IrAu3 (I4/mmm, No. 139) by r2SCAN => energy of formation 0.39 eV per atom
ordered AlP0.4Sb0.4As0.2 (P1, No. 1) by PET-MAD-S 1.6 (machine-learned potential) => energy of formation -0.48 eV per atom
Ta2O5 (tantalum(V) oxide) (Cmmm, No. 65), P2/m before relaxation by revTPSS (remark: doubtful: it includes the strain energy of another functional's geometry) => energy of formation -2.73 eV per atom [lab value: Ta2O5 (phase not stated): formation enthalpy -486 kcal/mol, or -3.011 eV/atom (298 K)]
InSnSb (F-43m) by r2SCAN => energy of formation 0.23 eV per atom
RbAgTe (P-6m2, No. 187) by r2SCAN => energy of formation -0.77 eV per atom
LaHS2 (P21/m, No. 11) by LDA (remark: doubtful: it includes the strain energy of another functional's geometry) => energy of formation -1.53 eV per atom
CoNi2Si3P6 (C2, No. 5) by MACE-MPA-0 (machine-learned potential) => energy of formation -0.27 eV per atom
K2TlInBr4 (P2/m) by r2SCAN => energy of formation -1.50 eV per atom